First-principles data

DD-RSH-CAM run on Ba4Sb6O19 (I23), W on Sb's site (remark: further charges may be stable) finished: trap level Et − Ev (0/+) = 2.67 eV, trap depth Ec − Et (0/+) = 1.60 eV
HSE06 run on Sr5P8 (C2/m), P vacancy, site 4i at 0.45 0 0.34 (remark: further charges may be stable) finished: trap level Et − Ev (-/+) = 1.82 eV, trap depth Ec − Et (-/+) = 0.05 eV
r2SCAN run on Hf₀.₅Cr₀.₅N (Fm3̄m, cubic), random solid solution finished: mixing energy = 69.6 meV per atom, enthalpic interaction parameter = 0.557 eV per shared site, spin magnetisation per atom = 0.00 μB per atom, mass density = 10.24 g/cm^3, volume expansion relative to Vegard's rule = 3.0 %
r2SCAN run on Ta₂GaC MAX phase finished: N(EF) including spin-orbit coupling = 0.41 per eV per atom